Computed values

With hybrid DFT (HSE06), we obtain for amorphous indium tin zinc oxide (In:Sn:Zn = 4:1:1 in atomic ratio) with interstitial hydrogen (structure 4, 150 atoms per cell) (remark: a learned potential made the glass; not checked against measurements; the RPA puts such levels lower in energy; the trap may ionise in a larger cell) a CTL (+1/-1) depth from the CBM, most stable site at each charge of -0.98 eV.
Calculations on vacant O site in amorphous In–Ga–Zn oxide (In:Ga:Zn = 3:1:1) (structure 7, 168 atoms per cell) with DFT (r2SCAN) (remark: a learned potential made the glass; not checked against measurements; the RPA puts such levels lower in energy) yield a CTL (+2/0) depth from the CBM, most stable site at each charge of -0.68 eV.
Calculations on O-site N in amorphous Ga-Zn mixed oxide ([Ga]:[Zn] = 5:1) (site: O, original bonds: O–Ga 1.84 Å, O–Ga 1.88 Å, O–Ga 1.90 Å) with DD-PBE0 (remark: a learned potential made the glass; not checked against measurements, and a related check on crystals missed; one site in one model) yield a trap depth E$_{c}$ − E$_{t}$ (+1/-1) of 2.27 eV and a trap level E$_{t}$ − E$_{v}$ (+1/-1) of 2.43 eV.
Calculations on a Ta-on-Zr substitution (Ta$_{Zr}$) in baddeleyite (zirconia) with DD-RSH-CAM (remark: spin-orbit coupling matters here, and is left out; less sure for a partly filled d or f shell; a lower state may be missing; this method missed its lab check) yield a trap depth E$_{c}$ − E$_{t}$ (0/-1) of 0.37 eV.
With DD-PBE0, we obtain for fluorine substituting for oxygen in amorphous InGaZnO$_{4}$ with a low density of 5.53 g/cm³ (oxygen site, nearest neighbors in the defect-free cell: Ga 1.90 Å, Zn 2.02 Å, In 2.11 Å, Zn 2.12 Å) (remark: a learned potential made the glass; not checked against measurements; one site in one model; one of its charges may have a lower form; the ion has left its site, so it's more like an interstitial near a neutral vacancy; it settled at another place or with other bonds; includes a lasting rearrangement of the glass) a trap depth E$_{c}$ − E$_{t}$ (+1/-1) of -0.08 eV.
With DD-PBE0, we obtain for interstitial H in non-crystalline SnO$_{2}$ (sample-averaged value) (remark: a learned potential made the glass; not checked against measurements; some of its traps are shallow in r2SCAN, and may ionise in a larger cell) a CTL (+1/-1) depth from the CBM, most stable site at each charge of -0.32 eV.
Calculations on amorphous indium gallium zinc oxide (In:Ga:Zn = 1:1:2 in atomic ratio) with interstitial oxygen (site hosting a peroxide anion at net defect charge 0, cation–O distances 1.93 Å (Ga) and 2.04 Å (Zn) for one atom, 1.89 Å (Ga) and 1.97 Å (Zn) for the other) with HSE06 (relaxed in HSE06) (remark: a learned potential made the glass; not checked against measurements, and a related check on crystals missed; one site in one model) yield a trap depth E$_{c}$ − E$_{t}$ (-1/-2) of 1.59 eV and a trap level E$_{t}$ − E$_{v}$ (-1/-2) of 0.87 eV.
Calculations on a-In-Hf-O (In:Hf = 5:1) containing an H_i defect (structure 2, 155 atoms per cell) with HSE06 (relaxed in HSE06) (remark: a learned potential made the glass; not checked against measurements; the RPA puts such levels lower in energy) yield a position of the (+1/-1) defect level below the bottom of the conduction band (energetically most favourable site for each charge, hydride centres only at -1) of -0.91 eV and a CTL (+1/-1) depth from the CBM, most stable site at each charge of -0.72 eV.
Calculations on missing oxygen atom in amorphous In-Zn oxide with an In-to-Zn atomic ratio of 1:1 (O site with 1 In + 3 Zn neighbours, averaged over 6 sites) with hybrid DFT (HSE06) (remark: a learned potential made the glass; not checked against measurements; the RPA puts such levels lower in energy; leaves out sites that trap nothing; some of its traps are shallow in r2SCAN, and may ionise in a larger cell) yield a trap depth E$_{c}$ − E$_{t}$ (+2/0) of -0.60 eV and an E$_{CBM}$ − ε(+2/0), with any energy-lowering hop made in each charge state of -0.84 eV.
With DD-RSH-CAM, we obtain for interstitial As in ScAl7N8 (Cm) (an ordered alloy) (remark: a lower state may be missing; the guest may have taken a host atom's site; not converged with the cell's size; this method missed its lab check) a trap depth E$_{c}$ − E$_{t}$ (-1/-3) of 0.48 eV.
With DD-PBE0, we obtain for an H-occupied O vacancy in amorphous In-Sc oxide with In:Sc = 5:1 (mean value over the sites) (remark: a learned potential made the glass; not checked against measurements; some of its traps are shallow in r2SCAN, and may ionise in a larger cell; leaves out sites that trap nothing; at some sites another trap is over 1 eV lower) a trap depth E$_{c}$ − E$_{t}$ (+1/-1) of -0.53 eV and an E$_{CBM}$ − ε(+1/-1), with any energy-lowering hop made in each charge state of -0.66 eV.
With hybrid DFT (HSE06), we obtain for an Y-on-Ba substitution (Y$_{Ba}$) in tetragonal barium titanate (remark: the perfect host is probably unstable at 0 K; the host's gap is unsure; this method missed its lab check) a trap depth E$_{c}$ − E$_{t}$ (+1/0) of 0.00 eV.
Calculations on substitutional N at the O site in a-InGaZnO with In:Ga:Zn = 2:3:1 (on a threefold-coordinated O site with Ga (1.81, 1.87 Å) and In (2.25 Å) neighbors in the pristine host) with DFT (r2SCAN) (remark: a learned potential made the glass; not checked against measurements, and a related check on crystals missed; a single hole may be bound too weakly; one site in one model) yield a trap depth E$_{c}$ − E$_{t}$ (+1/0) of 0.43 eV and a trap level E$_{t}$ − E$_{v}$ (+1/0) of 1.06 eV.
Calculations on a-In-Si-O (In:Si = 14:1) containing an H_i defect (structure 2, 152 atoms per cell) with DFT (r2SCAN) (remark: a learned potential made the glass; not checked against measurements; the RPA puts such levels lower in energy; the trap may ionise in a larger cell) yield a CTL (+1/-1) depth from the CBM, most stable site at each charge of -0.97 eV.
Calculations on a W-on-Si substitution (W$_{Si}$) in Ge1 Si3 (P$\bar{4}$m2) (ordered alloy, 4-fold Si-coordinated 1c site, mean host bond length 2.36 Å) with DD-RSH-CAM (remark: spin-orbit coupling matters here, and is left out; less sure for a partly filled d or f shell; a charge may not be stable; this method missed its lab check) yield a trap depth E$_{c}$ − E$_{t}$ (0/-1) of 0.03 eV.
With HISS, we obtain for interstitial O in amorphous In-Ga oxide (In:Ga = 1:2) (at a site where it rests at charge 0 as a peroxide ion, with O bonded to Ga at 1.91 Å, Ga at 1.94 Å, and O bonded to Ga at 1.99 Å, Ga at 2.03 Å) (remark: a learned potential made the glass; not checked against measurements, and a related check on crystals missed; a single hole may be bound too weakly; one site in one model; includes a lasting rearrangement of the glass) a trap depth E$_{c}$ − E$_{t}$ (0/-1) of 1.06 eV.
Calculations on self-trapped holes (a peroxide at charge +2) in amorphous In-Zn oxide (In:Zn = 5:1) (on atoms within a few Å of an O site at the top of the valence band, originally bonded to Zn at 1.94 Å, In at 2.08 Å, In at 2.11 Å, Zn at 2.18 Å) with hybrid DFT (HSE06) (remark: a learned potential made the glass; not checked against measurements, and a related check on crystals missed; one site in one model) yield a trap depth E$_{c}$ − E$_{t}$ (+2/0) of 0.36 eV and a trap level E$_{t}$ − E$_{v}$ (+2/0) of 1.58 eV.
With HSE06 (relaxed in HSE06), we obtain for amorphous indium gallium zinc oxide (In:Ga:Zn = 2:1:3 in atomic ratio) with interstitial oxygen (at a site where it rests at charge 0 as a peroxide ion, with O bonded to Zn at 2.01 Å, Ga at 2.13 Å, Zn at 2.39 Å, and O bonded to Zn at 1.98 Å, Zn at 2.09 Å, In at 2.50 Å) (remark: a learned potential made the glass; not checked against measurements, and a related check on crystals missed; the RPA puts such levels lower in energy; one site in one model; includes a lasting rearrangement of the glass) a trap depth E$_{c}$ − E$_{t}$ (0/-2) of 0.42 eV.
Calculations on interstitial H in amorphous In2O3 (in cells of 150 atoms) (structure 2, 150 atoms per cell) with DD-PBE0 (remark: a learned potential made the glass; not checked against measurements) yield a position of the (+1/-1) defect level below the bottom of the conduction band (energetically most favourable site for each charge, hydride centres only at -1) of -1.24 eV and a CTL (+1/-1) depth from the CBM, most stable site at each charge of -1.12 eV.
With DD-PBE0, we obtain for amorphous indium tin zinc oxide (In:Sn:Zn = 1:1:1 in atomic ratio) with interstitial hydrogen (structure 1, 150 atoms per cell) (remark: a learned potential made the glass; not checked against measurements) a position of the (+1/-1) defect level below the bottom of the conduction band (energetically most favourable site for each charge, hydride centres only at -1) of -1.06 eV and a CTL (+1/-1) depth from the CBM, most stable site at each charge of -0.73 eV.
With HSE06 (relaxed in HSE06), we obtain for a-In-Ga-O (In:Ga = 1:5) containing an O_i defect (at a site where it relaxes in charge state 0 to a peroxide ion, with O–Ga bonds of 2.00 and 2.09 Å on one O and 1.87 and 1.99 Å on the other) (remark: a learned potential made the glass; not checked against measurements, and a related check on crystals missed; the RPA puts such levels lower in energy; one site in one model; includes a lasting rearrangement of the glass) a trap depth E$_{c}$ − E$_{t}$ (0/-2) of 1.39 eV.
With hybrid DFT (HSE06), we obtain for N on O's site in amorphous Ga-Zn oxide (Ga:Zn = 1:1) (mean over 3 sites with 1 Ga + 3 Zn around the replaced O) (remark: a learned potential made the glass; not checked against measurements, and a related check on crystals missed; the RPA puts such levels lower in energy) a trap depth E$_{c}$ − E$_{t}$ (+1/-1) of 1.24 eV.
With hybrid DFT (HSE06), we obtain for vacant O site in amorphous In–Si–Zn oxide (In:Si:Zn = 3:1:2) (O site with 2 In + 1 Si neighbours, averaged over 4 sites) (remark: a learned potential made the glass; not checked against measurements; the RPA puts such levels lower in energy; leaves out sites that trap nothing; some of its traps are shallow in r2SCAN, and may ionise in a larger cell) a trap depth E$_{c}$ − E$_{t}$ (+2/0) of -0.62 eV and a +2/0 transition level below the conduction band, with both charges kept at one site of -0.21 eV.
Calculations on a-In-Ga-O (In:Ga = 1:1) containing an O_i defect (site whose q = 0 optimized structure is a peroxide, cation distances 1.94 Å (Ga) and 2.27 Å (In) for one O, 1.89 and 2.07 Å (both Ga) for the other) with hybrid DFT (HSE06) (remark: a learned potential made the glass; not checked against measurements, and a related check on crystals missed; a single hole may be bound too weakly; one site in one model) yield a trap depth E$_{c}$ − E$_{t}$ (0/-1) of 0.14 eV, a trap depth E$_{c}$ − E$_{t}$ (-1/-2) of 1.11 eV, a trap level E$_{t}$ − E$_{v}$ (0/-1) of 2.50 eV and a trap level E$_{t}$ − E$_{v}$ (-1/-2) of 1.52 eV.